r2SCAN+rVV10 run on BaCeCuTeS2 [Cmcm] finished: Ce-site μ_spin magnitude (incl. SOC) = 1.00 μ_B
r²SCAN run on tetragonal LaScSi [P4/nmm] finished: spontaneous magnetization = 0.25 T, DOS spin polarization at EF = -17 %
r²SCAN run on trigonal Ba3Ca2Au4Zn2 [P-3m1] finished: L* value = 87, a* = -4, CIELAB b* (+ yellow, − blue) = 9, C*ab = 10
r2SCAN+rVV10 run on monoclinic BaBiAs [P21/m] finished: real part of the dielectric function at 633 nm = -5.3, imaginary permittivity ε″ at 633 nm = 7.0
r²SCAN run on Mn2TaAl [Fm-3m] finished: Mn atomic magnetic moment μ(Mn) = 2.95 μ_B, Ta atomic magnetic moment μ(Ta) = -0.81 μ_B, Al atomic magnetic moment μ(Al) = -0.08 μ_B
r²SCAN run on orthorhombic YPt10Bi [Pmmm] finished: NN Pt–Pt separation = 2.63 angstrom, shortest Pt–Bi bond length = 3.06 angstrom, shortest Y–Pt bond length = 3.07 angstrom
r2SCAN + spin-orbit coupling run on orthorhombic CsK2BS3 [Pmmn] finished: spin-splitting energy ΔE (VB) = 0.00 meV, k-linear spin-splitting coefficient of the valence band = 0.00 eV Å, spin splitting ΔCB = 0.00 meV, spin-splitting coefficient α for conduction electrons = 0.00 eV Å
r²SCAN run on monoclinic Ca2Pd3Ga9 [C2/c] finished: number of electrons in occupied 4d states per Pd atom = 9.2, band center ε_4d − EF of occupied Pd states = -4.03 eV, number of electrons in occupied 4s states per Ga atom = 1.1, band center ε_4s − EF of occupied Ga states = -6.49 eV, number of electrons in occupied 4p states per Ga atom = 2.2, band center ε_4p − EF of occupied Ga states = -3.67 eV
r²SCAN run on monoclinic Y2Pd2Si [C2/c] finished: unscreened Drude plasma energy = 2.07 eV, smallest principal Drude plasma energy ħω_p = 1.95 eV, lowest plasmon frequency = 13.88 eV, negative of the ratio of the real to the imaginary part of the permittivity at 633 nm = 0.13, solar energy absorption of an opaque layer = 45 %, luminous transmittance T_lum for a 10 nm thin film = 29 %
r²SCAN run on orthorhombic Sr2Pt6SbAs [Pmmn] finished: ρ × λ (worst axis) = 23.8 ×10⁻¹⁶ Ω m²
r2SCAN+rVV10 run on monoclinic RbTlAgCl6 [C2] finished: Ag 4d-band center vs. VBM (occupied states) = -3.09 eV, number of electrons in occupied 3p states per Cl atom = 5.5, Cl 3p-band center vs. VBM (occupied states) = -1.91 eV
r²SCAN run on trigonal Y3MgAl2 [P-3m1] finished: volume-specific absorption cross-section σ_abs/V of a small sphere in H₂O (400–700 nm) = 13 μm²/μm³, volume-specific absorption cross-section σ_abs/V of a small sphere in H₂O (700–1350 nm) = 3.3 μm²/μm³
HSE run on monoclinic Li2CrPaSe4 [P2/m] finished: theoretical bandgap = 0.90 eV
r²SCAN run on rhombohedral Na4In3AlS8 [R-3m] finished: shortest Al–S bond length = 2.50 angstrom, shortest In–S bond length = 2.62 angstrom, shortest Na–S bond length = 2.84 angstrom
r²SCAN run on Co2NiPtAl4 [R-3m] finished: real part of the dielectric function at 633 nm = 4.0, imaginary permittivity ε″ at 633 nm = 9.9
r²SCAN run on rhombohedral Ba2PdAu6Si [R-3m] finished: Drude plasma frequency = 3.88 eV, RMS Fermi velocity = 6.04 ×10⁵ m/s, ρλ = 21.3 ×10⁻¹⁶ Ω m², minimum plasma energy ħω_p = 3.02 eV, highest plasma frequency ωp in any direction = 4.24 eV, ρλ product along the best axis = 18.4 ×10⁻¹⁶ Ω m²
HSE run on CsTaH2Cl8 [P-1] finished: theoretical bandgap = 3.97 eV
r²SCAN run on orthorhombic Tb2Ni2Zn [Immm] finished: average Tb Bader charge = 1.32 e, average Ni Bader charge = -1.05 e, average Zn Bader charge = -0.54 e
r2SCAN+rVV10 run on triclinic C12H20Cl8N2Ni3O2 [P-1] finished: mh* at 6° from [1−10] = 17 m_e
r2SCAN+rVV10 run on monoclinic Cs3Au2Br11 [P21/c] finished: splitting of the top two valence bands = 0.00 eV
r2SCAN+rVV10 run on monoclinic IrWSe4 [Cm] finished: main component Vzz of the EFG tensor at W = -9.39 ×10²¹ V/m², EFG asymmetry parameter η at the W site = 0.35
r²SCAN run on orthorhombic Sc7Cu2Se2 [Imm2] finished: V/N = 20.2 Å³/atom
r2SCAN+rVV10 shifted to the HSE06 gap run on Y2OTe2 [C2/m] finished: theoretical absorption onset energy minus bandgap = 0.23 eV, direct absorption onset at α = 10 μm⁻¹ = 1.40 eV, α_dir(589 nm) = 13 per μm, ideal solar cell efficiency η (thickness L = 0.5 μm, direct absorption) = 21.7 %
r²SCAN run on Na6IrO6 [R-3] finished: elastic constant C15 = -5.5 GPa